reduced-density amorphous InGaZnO$_4$ (ρ = 4.75 g cm⁻³), O atom (bonded to 1 In and 2 Zn; 2.60 Å from the defect) at interstitial H (charge -1; as a hydroxyl; nearest metals Zn at 2.4 Å, Zn at 2.4 Å, Zn at 2.5 Å, Zn at 2.5 Å and Ga at 2.6 Å)
functional: DFT (r2SCAN)
remark: such values missed their lab check; a learned potential made the glass; it may ionize in a larger cell; metals trap two of the electrons, and in HSE06 such forms are almost never as stable as charge +1
¹⁷O quadrupole coupling constant (C_Q): 3.75 MHz
asymmetry parameter η of the electric field gradient tensor: 0.22